DFT results

[BEEF-vdW on rev-vdW-DF2 geometries] bare rutile SnO2(110), ordered monolayer of the sulfonic acid C8H18O3S (R-SO3H → RSO3* + H*, R = octyl, H* on a surface anion), surface density 4.66 molecules per nm², 2 in each cell (remark: this kind of calculation missed its lab check; sensitive to the slab's thickness; such changes were mostly too negative; not every molecule is bonded to the surface): work function shift ΔΦ on coating (vacuum-level step, excluding band bending) = -0.66 eV
[rev-vdW-DF2] bare tetragonal SrTiO3(001), SrO-ended, ordered monolayer of the amine C6H7N (R-NH2 → RNH2*, R = phenyl), 4.95 molecules per nm², 3 per cell (remark: this kind of calculation missed its lab check; such changes were mostly too negative; protons moved, so the layer isn't quite the equation's product): work function shift ΔΦ on coating (vacuum-level step, excluding band bending) = 1.60 eV
[rev-vdW-DF2] bare α-Al2O3(1-102), ordered monolayer of the phosphonic acid C4H11O3P (R-PO(OH)2 → RPO3H* + H*, R = butyl, H* on a surface anion), 2.74 molecules per nm², 2 per cell (remark: this kind of calculation missed its lab check; such changes were mostly too negative; protons moved, so the layer isn't quite the equation's product): work function shift ΔΦ on coating (vacuum-level step, excluding band bending) = -0.51 eV
[r2SCAN+rVV10 on rev-vdW-DF2 geometries] unfunctionalized AlN(10-10), ordered monolayer of the thiol C6H6S (R-SH → RS* + H*, R = phenyl, H* on a surface anion), surface density 3.24 molecules per nm², 1 in each cell (remark: this kind of calculation missed its lab check; such changes were mostly too negative): work function shift ΔΦ on coating (vacuum-level step, excluding band bending) = -0.42 eV
[BEEF-vdW on rev-vdW-DF2 geometries] unfunctionalized MgO(100), ordered monolayer of the amine C6H7N (R-NH2 → RNH2*, R = phenyl), surface density 4.55 molecules per nm², 2 in each cell (remark: this kind of calculation missed its lab check; such changes were mostly too negative; not every molecule is bonded to the surface): work function shift ΔΦ on coating (vacuum-level step, excluding band bending) = -0.44 eV
[optB88-vdW on rev-vdW-DF2 geometries] bare Al(111), ordered monolayer of the carboxylic acid C12H24O2 (R-COOH → RCOO* + ½ H2, R = undecyl), 4.84 molecules per nm², 1 per cell (remark: this kind of calculation missed its lab check; such changes were mostly too negative; noisy by about 0.05 eV; a thicker slab binds a little more weakly): ΔWF upon coating = -1.64 eV
[BEEF-vdW on rev-vdW-DF2 geometries] unfunctionalized NiAl(110), ordered monolayer of the amine C12H27N (R-NH2 → RNH2*, R = dodecyl), surface density 3.46 molecules per nm², 2 in each cell (remark: this kind of calculation missed its lab check; such changes were mostly too negative): ΔWF upon coating = -2.50 eV
[optB88-vdW on rev-vdW-DF2 geometries] clean tungsten (110) surface, ordered monolayer of the carboxylic acid C12H24O2 (R-COOH → RCOO* + ½ H2, R = undecyl), surface density 4.04 molecules per nm², 2 in each cell (remark: this kind of calculation missed its lab check; such changes were mostly too negative; noisy by about 0.05 eV; a carboxylate has bent over, and binds through its carbon too): ΔWF upon coating = -1.48 eV